Computed values

formula	space group	theory	rigidity modulus [GPa]	elastic modulus (E) [GPa]	Poisson's ratio σ	theoretical density [g/cm3]	B [GPa]	elastic anisotropy (universal index)	expt.
F6PdSr	R-3m	r2SCAN meta-GGA	25.1	66.8	0.33	4.89	64.2	1.1	-
NiS2Se4Ta2	C2/m	r2SCAN+rVV10	23.1	59.1	0.28	7.14	34.0	4.8	-
Ca2Pt3Si4Ti	P-4m2	r2SCAN meta-GGA	45.2	121	0.34	7.72	125	0.25	-
V2Ni3Pt4	C2/m	r2SCAN meta-GGA	108	284	0.32	14.9	258	0.76	-
NiSi2Y	R-3m	r2SCAN meta-GGA	73.0	184	0.26	5.15	124	1.3	-
HfAuGa	F-43m	r2SCAN meta-GGA	57.8	152	0.31	12.3	137	0.62	-
C3Mn2Y2	C2/m	r2SCAN meta-GGA	76.2	193	0.26	5.74	134	0.64	-
InPd4Pt3	C2/m	r2SCAN meta-GGA	59.8	163	0.37	15	202	0.66	-
K2PdO2	Immm	r2SCAN meta-GGA	20.6	55.9	0.35	4.47	59.8	15	density 4.44 g/cm³ (X-ray density, X-ray diffraction)
Al3CuRu2	Cmmm	r2SCAN meta-GGA	109	274	0.26	7.32	190	0.22	-
BaTaAsO6	P312	r2SCAN meta-GGA	44.7	118	0.32	6.14	97.1	1.6	-
MnTe5Zn4	Cm	r2SCAN+rVV10	21.5	56.4	0.31	5.53	50.0	0.66	-
Al2Mg2Sr	I4/mmm	r2SCAN meta-GGA	23.5	59.4	0.26	2.45	41.3	0.69	-
AgCaCl5K2	Cmc21	r2SCAN+rVV10	9.7	25.8	0.33	2.83	24.4	0.28	-
AuZnZr4	P4/mmm	r2SCAN meta-GGA	45.3	120	0.32	8.38	113	1.3	-
Ca2CoO6Sb	P21/m	r2SCAN+U	84.1	215	0.28	5.11	163	0.11	-